First-principles data

r²SCAN molecular dynamics run on aluminum oxide (Al2O3), Al knock-on, corundum-type, 190-atom simulation cell at 0 K, primary knock-on atom bonded to 6 O, launched ~3° off [0001] and 46° off the vector to a bonded neighbour, aimed to miss the Al atom 2.6 Å ahead by 0.1 Å finished: largest single-atom E_kin excluding the struck atom, following a recoil of 4.8 eV = 0.8 eV, largest single-atom E_kin excluding the struck atom, following a recoil of 8.29 eV = 1.9 eV, largest single-atom E_kin excluding the struck atom, following a recoil of 14.3 eV = 4.6 eV, largest single-atom E_kin excluding the struck atom, following a recoil of 17.2 eV = 6.3 eV, largest single-atom E_kin excluding the struck atom, following a recoil of 20.6 eV = 8.7 eV, largest single-atom E_kin excluding the struck atom, following a recoil of 24.8 eV = 12.2 eV
r²SCAN molecular dynamics run on cubic magnesia (MgO) (Fm-3m), Mg knock-on, 6 O nearest neighbours, 184-atom supercell at 0 K, initial velocity ~3° from [211] and 37° from the vector to one of those neighbours, aimed to miss the O atom 3.5 Å ahead by 1.1 Å finished: largest single-atom E_kin excluding the struck atom, following a recoil of 11.9 eV = 1.5 eV, largest single-atom E_kin excluding the struck atom, following a recoil of 14.3 eV = 1.8 eV, largest single-atom E_kin excluding the struck atom, following a recoil of 17.2 eV = 2.1 eV, largest single-atom E_kin excluding the struck atom, following a recoil of 20.6 eV = 2.5 eV, largest single-atom E_kin excluding the struck atom, following a recoil of 24.8 eV = 4.4 eV, largest single-atom E_kin excluding the struck atom, following a recoil of 29.7 eV = 7.1 eV
r²SCAN molecular dynamics run on silicon nitride (Si3N4), N knock-on, β-Si3N4 lattice, recoil atom on a C3 axis with 3 Si nearest neighbors, 182-atom box at 0 K, launched along [0.03 -0.27 0.24 1], 41° off head-on with a bonded neighbor, launch line missing the N atom 2.7 Å ahead by 0.9 Å finished: largest single-atom E_kin excluding the struck atom, following a recoil of 11.9 eV = 1.5 eV, largest single-atom E_kin excluding the struck atom, following a recoil of 14.3 eV = 2.9 eV, largest single-atom E_kin excluding the struck atom, following a recoil of 15.7 eV = 1.9 eV, largest single-atom E_kin excluding the struck atom, following a recoil of 17.2 eV = 2.0 eV
r²SCAN molecular dynamics run on cubic ordered Si0.5Ge0.5 (F-43m), Ge knock-on, T = 0 K, 144 atoms, CN = 4 (Si), initial velocity along [-0.2 -1 -0.57], 29° off the PKA→bonded neighbor vector, impact parameter b = 1.2 Å to Si 2.1 Å ahead finished: largest single-atom E_kin excluding the struck atom, following a recoil of 6.91 eV = 2.0 eV, largest single-atom E_kin excluding the struck atom, following a recoil of 8.29 eV = 2.5 eV, largest single-atom E_kin excluding the struck atom, following a recoil of 9.95 eV = 3.0 eV, largest single-atom E_kin excluding the struck atom, following a recoil of 11.9 eV = 3.6 eV, largest single-atom E_kin excluding the struck atom, following a recoil of 14.3 eV = 4.3 eV, largest single-atom E_kin excluding the struck atom, following a recoil of 17.2 eV = 5.1 eV
r²SCAN molecular dynamics run on AlN (P63mc), recoiling Al atom, wurtzite structure, bonded to 4 N, 192-atom cell at 0 K, kicked about 3° off the line of one of its bonds, towards that neighbour, 3° from pointing at a bonded neighbour, 108° from the c axis, on a line that passes 0.1 Å from the N atom 1.9 Å ahead finished: largest single-atom E_kin excluding the struck atom, following a recoil of 11.9 eV = 6.3 eV, largest single-atom E_kin excluding the struck atom, following a recoil of 14.3 eV = 7.8 eV, largest single-atom E_kin excluding the struck atom, following a recoil of 17.2 eV = 9.9 eV, largest single-atom E_kin excluding the struck atom, following a recoil of 18.8 eV = 11.0 eV, largest single-atom E_kin excluding the struck atom, following a recoil of 20.6 eV = 12.3 eV
r²SCAN molecular dynamics run on cubic silicon (Si) (Fd-3m), Si knock-on, 4 Si nearest neighbours, 144-atom supercell at 0 K, initial velocity ~3° from [110] and 37° from the vector to one of those neighbours, aimed to miss the Si atom 3.8 Å ahead by 0.2 Å finished: largest single-atom E_kin excluding the struck atom, following a recoil of 6.91 eV = 2.9 eV, largest single-atom E_kin excluding the struck atom, following a recoil of 8.29 eV = 2.1 eV, largest single-atom E_kin excluding the struck atom, following a recoil of 9.95 eV = 2.5 eV, largest single-atom E_kin excluding the struck atom, following a recoil of 11.9 eV = 3.1 eV, largest single-atom E_kin excluding the struck atom, following a recoil of 13.1 eV = 3.9 eV, largest single-atom E_kin excluding the struck atom, following a recoil of 14.3 eV = 2.9 eV
r²SCAN molecular dynamics run on cubic germanium (Ge) (Fd-3m), Ge knock-on, T = 0 K, 144 atoms, CN = 4 (Ge), initial velocity along [0.69 1 -0.38], 54° off the PKA→bonded neighbor vector, impact parameter b = 1.3 Å to Ge 4.5 Å ahead finished: largest single-atom E_kin excluding the struck atom, following a recoil of 20.6 eV = 2.6 eV, largest single-atom E_kin excluding the struck atom, following a recoil of 24.8 eV = 4.3 eV, largest single-atom E_kin excluding the struck atom, following a recoil of 27.1 eV = 5.3 eV, largest single-atom E_kin excluding the struck atom, following a recoil of 29.7 eV = 6.5 eV
r²SCAN molecular dynamics run on silicon dioxide (SiO2), O knock-on, low-quartz structure, supercell of 180 atoms at 0 K, struck atom bound to 2 Si and launched along [-0.02 0.02 0.01 -1], 43° from the vector to one of them, Si at forward distance 1.2 Å and lateral offset 1.1 Å finished: largest single-atom E_kin excluding the struck atom, following a recoil of 11.9 eV = 1.5 eV, largest single-atom E_kin excluding the struck atom, following a recoil of 14.3 eV = 1.7 eV, largest single-atom E_kin excluding the struck atom, following a recoil of 17.2 eV = 2.6 eV, largest single-atom E_kin excluding the struck atom, following a recoil of 20.6 eV = 2.1 eV, largest single-atom E_kin excluding the struck atom, following a recoil of 22.6 eV = 2.2 eV, largest single-atom E_kin excluding the struck atom, following a recoil of 24.8 eV = 2.3 eV
r²SCAN molecular dynamics run on hexagonal silicon carbide (SiC) (P6_3mc), Si knock-on, 4H polytype, PKA on one of the inequivalent sites with 4 C nearest neighbors, 192-atom supercell at 0 K, recoil along [0 1 -1 0.21], 68° from the direction to a bonded neighbor, impact parameter 1.7 Å with the Si atom 2.6 Å ahead finished: largest single-atom E_kin excluding the struck atom, following a recoil of 11.9 eV = 3.1 eV, largest single-atom E_kin excluding the struck atom, following a recoil of 14.3 eV = 4.0 eV, largest single-atom E_kin excluding the struck atom, following a recoil of 17.2 eV = 5.2 eV, largest single-atom E_kin excluding the struck atom, following a recoil of 20.6 eV = 7.1 eV, largest single-atom E_kin excluding the struck atom, following a recoil of 22.6 eV = 8.6 eV, largest single-atom E_kin excluding the struck atom, following a recoil of 24.8 eV = 1.7 eV
r²SCAN molecular dynamics run on HfO2, recoiling O atom, monoclinic baddeleyite structure, axes a < b < c, β = 99°, bonded to 4 Hf, 192-atom cell at 0 K, kicked along [0.99 -1 -0.94], 71° from pointing at a bonded neighbour, on a line that passes 0.1 Å from the O atom 3.6 Å ahead finished: largest single-atom E_kin excluding the struck atom, following a recoil of 11.9 eV = 2.3 eV
r²SCAN molecular dynamics run on disilicon dinitride oxide (Si2N2O), O knock-on, sinoite-type, a > b > c, coordinated by 2 Si, 200-atom cell, T = 0 K, initial velocity along [0.34 -0.12 -1], 70° from a bond vector toward a neighbor, aimed to miss the N atom 3.4 Å ahead by 0.9 Å finished: largest single-atom E_kin excluding the struck atom, following a recoil of 9.95 eV = 1.0 eV, largest single-atom E_kin excluding the struck atom, following a recoil of 10.9 eV = 0.4 eV, largest single-atom E_kin excluding the struck atom, following a recoil of 11.9 eV = 0.5 eV